First-principles data

Al6 Tb1 Th1 (P6̄m2) / DFT (r2SCAN) / density: 5.60 g/cm³ / energy above competing phases: 2 meV/atom / states at Fermi level: 0.16 per eV per atom
Ce1 Hf1 N2 (R3̄m) / DFT (r2SCAN) / density: 10.68 g/cm³ / energy above competing phases: -62 meV/atom / cohesive energy: 6.85 eV/atom / states at Fermi level: 0.47 per eV per atom
Pt1 Rh1 Th1 (I4/mmm) / DFT (r2SCAN) / density: 14.33 g/cm³ / cohesive energy: 6.83 eV/atom / states at Fermi level: 0.547 per eV per atom
Ag10 Cd1 Sb1 (C2/m) / DFT (r2SCAN) / density: 9.89 g/cm³ / energy above competing phases: 32 meV/atom / cohesive energy: 2.68 eV/atom / states at Fermi level: 0.23 per eV per atom
KPt2P2 (C2/m) / DFT (r2SCAN) / density: 7.41 g/cm³ / cohesive energy: 4.42 eV/atom / states at Fermi level: 0.279 per eV per atom
D022-ScAl3 (I4/mmm), no spin / DFT (r2SCAN) / density: 2.97 g/cm³ / cohesive energy: 4.08 eV/atom / states at Fermi level: 0.47 per eV per atom [measured: ScAl3 (Pm-3m): density = 3.032 g/cm³ (X-ray density)]
Mg1 Ru2 Sb1 (Fm3̄m) / DFT (r2SCAN) / density: 9.46 g/cm³ / energy above competing phases: 39 meV/atom / cohesive energy: 4.44 eV/atom / states at Fermi level: 0.35 per eV per atom
NbIO6 (P21/c) / r2SCAN+rVV10 / density: 5.31 g/cm³ / energy above competing phases: 36 meV/atom / cohesive energy: 4.55 eV/atom
BaSrO2 (P4/nmm) / DFT (r2SCAN) / density: 5.52 g/cm³ / energy above competing phases: 29 meV/atom / cohesive energy: 5.22 eV/atom
Ba2 La1 Pt2 (P3̄m1) / DFT (LDA) / density: 7.80 g/cm³ / states at Fermi level: 0.69 per eV per atom
Al1 In1 O3 (R3c) / DFT (r2SCAN) / density: 6.20 g/cm³ / energy above competing phases: 60 meV/atom / cohesive energy: 5.42 eV/atom
As1 Ba2 N1 Zn1 (P2₁/m) / DFT (r2SCAN) / density: 5.45 g/cm³ / energy above competing phases: -38 meV/atom / cohesive energy: 3.58 eV/atom
ordered Ba₀.₅Sr₀.₅Si (Pmmn) / DFT (PBE) / density: 3.94 g/cm³ / energy above competing phases: 0 meV/atom / cohesive energy: 3.61 eV/atom / states at Fermi level: 0.32 per eV per atom
KBr (P63/mmc) / DFT (r2SCAN) / density: 2.73 g/cm³ / energy above competing phases: 26 meV/atom / cohesive energy: 3.05 eV/atom [measured: KBr (NaCl structure, Fm-3m): cohesive energy = 3.12 eV per atom; KBr (NaCl type, Fm-3m): density = 2.75 g/cm³ (293 K, X-ray)]
Cl4 In3 K1 (P2₁/m) / r2SCAN+rVV10 / density: 3.75 g/cm³ / energy above competing phases: 51 meV/atom / cohesive energy: 3.06 eV/atom
LiCaRu4As4 (P4mm) / DFT (r2SCAN) / density: 7.18 g/cm³ / energy above competing phases: 178 meV/atom / cohesive energy: 4.47 eV/atom / states at Fermi level: 0.41 per eV per atom
Bi1 Ni4 Sn1 (I4/mmm) / DFT (r2SCAN) / density: 9.71 g/cm³ / cohesive energy: 4.09 eV/atom / states at Fermi level: 0.423 per eV per atom
Al1 C2 Na1 O6 (R3̄) / DFT (r2SCAN) / density: 2.91 g/cm³ / energy above competing phases: -79 meV/atom / cohesive energy: 5.78 eV/atom
NdOCl (P4/nmm) / DFT (r2SCAN) / density: 5.82 g/cm³ / energy above competing phases: -192 meV/atom
H2 Hf1 O6 P2 (P2₁/c) / r2SCAN+rVV10 / density: 4.09 g/cm³ / energy above competing phases: -16 meV/atom / cohesive energy: 5.58 eV/atom
Nb2 O11 P2 Sr1 (R32) / DFT (r2SCAN) / density: 4.06 g/cm³ / energy above competing phases: 15 meV/atom / cohesive energy: 6.13 eV/atom
Cu₃PS₄ (copper(I) tetrathiophosphate) (P4̄3m) / DFT (r2SCAN) / density: 4.23 g/cm³ / energy above competing phases: 40 meV/atom / cohesive energy: 3.69 eV/atom
Cs2Pt3Pb5 (P6/mmm) / DFT (r2SCAN) / density: 7.30 g/cm³ / energy above competing phases: 124 meV/atom / cohesive energy: 3.48 eV/atom / states at Fermi level: 1.10 per eV per atom
Ba1 Mg2 P2 (P3̄m1) / r2SCAN+rVV10 / density: 3.31 g/cm³ / energy above competing phases: -120 meV/atom / cohesive energy: 3.72 eV/atom